| crystal | space group | case | theory | remark | result |
|---|---|---|---|---|---|
| Hg2CdZnSeS3 | Cm, No. 8 | bands: hse06, direction: fastest, kelvin: 300, field: 100, length: 50 | ensemble Monte Carlo (on r2SCAN's valleys corrected by HSE06) | - | maximum drift velocity of electrons 2.04 10⁷ cm/s; field at which electrons reach 90% of their maximum velocity 24 kV/cm; field at the electrons' peak velocity 31 kV/cm; fall of the electrons' velocity between the field of its maximum and twice that field 30 %; mean velocity of electrons over their first 50 nm at 100 kV/cm 3.64 10⁷ cm/s; electron mobility along the field by Monte Carlo 880 cm²/(V s) |
| KYCd2Te4 | P-3m1, No. 164 | bands: hse06, direction: fastest, kelvin: 300, field: 100, length: 50 | ensemble Monte Carlo (on r2SCAN's valleys corrected by HSE06) | - | maximum drift velocity of electrons 0.60 10⁷ cm/s; field at which electrons reach 90% of their maximum velocity 88 kV/cm; drift velocity of electrons at 100 kV/cm 0.58 10⁷ cm/s; mean energy of electrons at 100 kV/cm 0.148 eV; mean velocity of electrons over their first 50 nm at 100 kV/cm 0.59 10⁷ cm/s; electron mobility along the field by Monte Carlo 72 cm²/(V s) |
| Cu2Si3B2S10 | C222 | bands: hse06, direction: fastest, kelvin: 300, field: 20, length: 50 | ensemble Monte Carlo (on r2SCAN's valleys corrected by HSE06) | - | maximum drift velocity of electrons 0.71 10⁷ cm/s; field at which electrons reach 90% of their maximum velocity 78 kV/cm; fall of the electrons' velocity between the field of its maximum and twice that field 10 %; drift velocity of electrons at 20 kV/cm 0.29 10⁷ cm/s; mean energy of electrons at 20 kV/cm 0.051 eV; mean velocity of electrons over their first 50 nm at 20 kV/cm 0.27 10⁷ cm/s |
| NaLuCd2Te4 | P-3m1 | bands: hse06, direction: fastest, kelvin: 300, field: 100, length: 50 | ensemble Monte Carlo (on r2SCAN's valleys corrected by HSE06) | - | maximum drift velocity of electrons 0.65 10⁷ cm/s; field at which electrons reach 90% of their maximum velocity 73 kV/cm; drift velocity of electrons at 100 kV/cm 0.65 10⁷ cm/s; mean energy of electrons at 100 kV/cm 0.271 eV; mean velocity of electrons over their first 50 nm at 100 kV/cm 0.75 10⁷ cm/s; electron mobility along the field by Monte Carlo 90 cm²/(V s) |
| Mg3GeSe4 | Cmmm | bands: hse06, direction: fastest, kelvin: 300, field: 100, length: 50 | ensemble Monte Carlo (on r2SCAN's valleys corrected by HSE06) | with imaginary phonons left out, with couplings borrowed from higher states | maximum drift velocity of electrons 1.21 10⁷ cm/s; field at which electrons reach 90% of their maximum velocity 88 kV/cm; drift velocity of electrons at 100 kV/cm 1.17 10⁷ cm/s; mean energy of electrons at 100 kV/cm 0.225 eV; mean velocity of electrons over their first 50 nm at 100 kV/cm 1.17 10⁷ cm/s; electron mobility along the field by Monte Carlo 160 cm²/(V s) |
| CuHgCdZnAlTe5 | P1, No. 1 | bands: hse06, direction: fastest, kelvin: 300, field: 100, length: 50 | ensemble Monte Carlo (on r2SCAN's valleys corrected by HSE06) | - | maximum drift velocity of electrons 1.28 10⁷ cm/s; field at which electrons reach 90% of their maximum velocity 8.3 kV/cm; field at the electrons' peak velocity 11 kV/cm; fall of the electrons' velocity between the field of its maximum and twice that field 31 %; drift velocity of electrons at 100 kV/cm 0.47 10⁷ cm/s; mean energy of electrons at 100 kV/cm 0.641 eV |
| CdI | P-3m1 | bands: hse06, direction: fastest, kelvin: 300, field: 100, length: 50 | ensemble Monte Carlo (on r2SCAN's valleys corrected by HSE06) | - | maximum drift velocity of electrons 0.52 10⁷ cm/s; field at which electrons reach 90% of their maximum velocity 27 kV/cm; field at the electrons' peak velocity 37 kV/cm; fall of the electrons' velocity between the field of its maximum and twice that field 21 %; drift velocity of electrons at 100 kV/cm 0.37 10⁷ cm/s; mean energy of electrons at 100 kV/cm 0.381 eV |
| CaBi2O6 | P-31m, No. 162 | bands: hse06, direction: fastest, kelvin: 300, field: 300, length: 50 | ensemble Monte Carlo (on r2SCAN's valleys corrected by HSE06) | - | maximum drift velocity of electrons 1.78 10⁷ cm/s; field at which electrons reach 90% of their maximum velocity 290 kV/cm; drift velocity of electrons at 300 kV/cm 1.63 10⁷ cm/s; mean energy of electrons at 300 kV/cm 0.143 eV; mean velocity of electrons over their first 50 nm at 300 kV/cm 1.59 10⁷ cm/s; electron mobility along the field by Monte Carlo 160 cm²/(V s) |
| Mg2HgZnTe4 | I-4, No. 82 | bands: hse06, direction: fastest, kelvin: 300, field: 100, length: 50, alpha: 0.95, height: 0.79 | ensemble Monte Carlo (on r2SCAN's valleys corrected by HSE06, with an input set by hand) | with an input chosen by hand | maximum drift velocity of electrons 1.39 10⁷ cm/s; field at which electrons reach 90% of their maximum velocity 22 kV/cm; field at the electrons' peak velocity 29 kV/cm; fall of the electrons' velocity between the field of its maximum and twice that field 28 %; drift velocity of electrons at 100 kV/cm 0.77 10⁷ cm/s; mean energy of electrons at 100 kV/cm 0.774 eV |
| MgInAlS4 | Imma | bands: hse06, direction: fastest, kelvin: 300, field: 100, length: 50 | ensemble Monte Carlo (on r2SCAN's valleys corrected by HSE06) | - | maximum drift velocity of electrons 1.78 10⁷ cm/s; field at which electrons reach 90% of their maximum velocity 130 kV/cm; field at the electrons' peak velocity 190 kV/cm; fall of the electrons' velocity between the field of its maximum and twice that field 24 %; drift velocity of electrons at 100 kV/cm 1.37 10⁷ cm/s; mean energy of electrons at 100 kV/cm 0.087 eV |
| CdZnS2 | I-42d | bands: hse06, direction: fastest, kelvin: 300, field: 100, length: 50, mass: 0.124, alpha: 1.15, height: 1.48, deformation: 1.35 | ensemble Monte Carlo (on r2SCAN's valleys corrected by HSE06, with an input set by hand) | with an input chosen by hand | maximum drift velocity of electrons 2.17 10⁷ cm/s; field at which electrons reach 90% of their maximum velocity 41 kV/cm; field at the electrons' peak velocity 55 kV/cm; fall of the electrons' velocity between the field of its maximum and twice that field 33 %; drift velocity of electrons at 100 kV/cm 1.58 10⁷ cm/s; mean energy of electrons at 100 kV/cm 0.935 eV |
| Mg2In4Se3S5 | R3m | bands: hse06, direction: fastest, kelvin: 300, field: 100, length: 50 | ensemble Monte Carlo (on r2SCAN's valleys corrected by HSE06) | - | maximum drift velocity of electrons 1.29 10⁷ cm/s; field at which electrons reach 90% of their maximum velocity 110 kV/cm; drift velocity of electrons at 100 kV/cm 1.11 10⁷ cm/s; mean energy of electrons at 100 kV/cm 0.112 eV; mean velocity of electrons over their first 50 nm at 100 kV/cm 1.03 10⁷ cm/s; electron mobility along the field by Monte Carlo 160 cm²/(V s) |